First-principles data

With r²SCAN+rVV10, we obtain for the reaction As-Se + H2O → As-OH + H-Se of one molecule with one As-Se bond in non-crystalline As2Se3 (at the TS for cleavage of one typical As–Se bond (length 2.5 Å, As–Se–As angle 88°, As center bound to 3 Se, departing Se to 2 As)) (remark: a learned potential made the glass; the attacked bond doesn't fully break) a net charge on the attacked As by Bader partitioning of 0.94 e, a net Bader charge on the departing Se of -0.40 e, a Bader charge of the oxygen from the molecule of -1.16 e and a Bader charge on the transferred H atom of 0.31 e.